First-principles data

crystal & symmetry & system & method & remark & result \\
\hline
ordered Sn$_{0.5}$Ge$_{0.5}$S$_2$ & Cmmm & - & TPSS & - & DOS within ~0.2 eV of E$_F$ 0.137 states/eV per atom \\
KMgWNbO6 & F-43m & - & PET-OMat-S (machine-learned potential) & without LO-TO splitting & maximum zone-center phonon frequency (no LO-TO splitting) 775 1/cm \\
Nb$_2$WO$_6$ & P4$_2$/mnm & - & LAK & - & DOS within ~0.4 eV of E$_F$ 0.466 states/eV per atom \\
Ba$_2$FeNbO$_6$ & P4/mmm & +1.6% biaxial strain in the (110) plane & PBE & - & DOS within ~0.2 eV of E$_F$ 0.249 states/eV per atom; spin polarization near the Fermi level -47.29 %; highest spin moment of any atom 3.436 μB; strain energy 5.281 meV per atom; average in-plane stress (tensile positive) 3.678 GPa \\
Li2HOI & Pnma & +5.4% shear strain between [100] and [010] & PBE & - & total (electronic + ionic) dielectric constant 5.0 \\
WVMo$_2$O$_8$ & Pmmm & - & PBE & - & DOS within ~0.4 eV of E$_F$ 0.513 states/eV per atom; spin polarization near the Fermi level -0.08 % \\
Mo$_2$Si$_5$C$_7$ & R3m & +3% biaxial strain in the (0001) plane, other dimensions held & GFN1-xTB (tight binding) & - & DOS within ~0.4 eV of E$_F$ 0.295 states/eV per atom \\
Nb$_2$CrSi$_6$ & C222 & - & PBE & - & average volume per atom 13.9 Å³ per atom \\